formula & symmetry & theory & result \\
\hline
B2 AuYb & - & DFT (r2SCAN) & states at Fermi level with spin-orbit coupling 1.90 per eV per atom \\
BiAu$_4$Sb & F$\bar{4}$3m, cubic & DFT (r2SCAN) & states at Fermi level with spin-orbit coupling 0.26 per eV per atom \\
VTl$_3$Sb$_3$Se$_8$ & R$\bar{3}$m, rhombohedral & r²SCAN+rVV10 & states at Fermi level with spin-orbit coupling 0.23 per eV per atom \\
Zn$_4$Ir$_4$Sr$_3$ & I$\bar{4}$3m, cubic & DFT (r2SCAN) & states at Fermi level with spin-orbit coupling 0.09 per eV per atom \\
Cs4PtH6 & Im-3m & r²SCAN+rVV10 & states at Fermi level with spin-orbit coupling 0.39 per eV per atom \\
In$_3$IrBa & I4mm, tetragonal & DFT (r2SCAN) & states at Fermi level with spin-orbit coupling 0.62 per eV per atom \\
NiIrPt6 & I4/mmm & DFT (r2SCAN) & states at Fermi level with spin-orbit coupling 1.20 per eV per atom; cohesive energy with spin-orbit coupling 5.24 eV/atom \\
Ga$_2$Au$_4$Ag$_3$ & C2/m, monoclinic & DFT (r2SCAN) & states at Fermi level with spin-orbit coupling 0.26 per eV per atom \\
Au$_{14}$PdSb & Amm2, orthorhombic & DFT (r2SCAN) & states at Fermi level with spin-orbit coupling 0.35 per eV per atom \\
Pa$_2$CI$_2$ & P$\bar{3}$m1, trigonal & r²SCAN+rVV10 & states at Fermi level with spin-orbit coupling 0.75 per eV per atom \\
PtPd$_2$Mg$_8$ & C2/m, monoclinic & DFT (r2SCAN) & states at Fermi level with spin-orbit coupling 0.32 per eV per atom \\
GaTa$_3$N & Cmcm, orthorhombic & DFT (r2SCAN) & states at Fermi level with spin-orbit coupling 0.38 per eV per atom \\
Ag$_2$IrSc$_8$ & C2/m, monoclinic & DFT (r2SCAN) & states at Fermi level with spin-orbit coupling 0.45 per eV per atom \\
SnZn$_5$Ti$_6$ & Cmmm, orthorhombic & DFT (r2SCAN) & states at Fermi level with spin-orbit coupling 0.38 per eV per atom \\
Pd$_3$MnHf$_8$ & P4/mmm, tetragonal & DFT (r2SCAN) & states at Fermi level with spin-orbit coupling 0.69 per eV per atom \\
TcHg$_2$AgF$_6$ & P2/m, monoclinic & DFT (r2SCAN) & states at Fermi level with spin-orbit coupling 0.14 per eV per atom \\
Au$_3$PdBa$_2$Sb$_4$ & P$\bar{4}$m2, tetragonal & r²SCAN+rVV10 & states at Fermi level with spin-orbit coupling 0.39 per eV per atom \\
Bi$_6$Au$_3$Pt & P2$_1$/c, monoclinic & r²SCAN+rVV10 & states at Fermi level with spin-orbit coupling 0.46 per eV per atom \\
Pt$_2$PdSc$_3$ & P4/mmm, tetragonal & DFT (r2SCAN) & states at Fermi level with spin-orbit coupling 0.58 per eV per atom \\
Mn$_3$Tl$_5$Cl$_{12}$ & P$\bar{6}$2m, hexagonal & r²SCAN+U+rVV10 & states at Fermi level with spin-orbit coupling 0.34 per eV per atom \\
Pd$_5$HfP & P4/mmm, tetragonal & DFT (r2SCAN) & states at Fermi level with spin-orbit coupling 0.41 per eV per atom \\
CuIrLa$_2$ & Amm2, orthorhombic & DFT (r2SCAN) & states at Fermi level with spin-orbit coupling 0.81 per eV per atom; cohesive energy with spin-orbit coupling 4.99 eV/atom \\
Sc4PdPt2Zn & R-3m & DFT (r2SCAN) & states at Fermi level with spin-orbit coupling 0.58 per eV per atom \\
SnHgCa$_2$ & Fm$\bar{3}$m, cubic & DFT (r2SCAN) & states at Fermi level with spin-orbit coupling 0.03 per eV per atom \\